According to DFT (PBE), cubic MgZnGa<sub>4</sub>O<sub>8</sub> (F-43m, #216) has a bulk modulus B of 165 GPa.
At the DFT (PBEsol) level, beta-LiPb (Pm-3m, #221) (remark: without LO-TO splitting) shows a top zone-centre optical mode of 260 1/cm.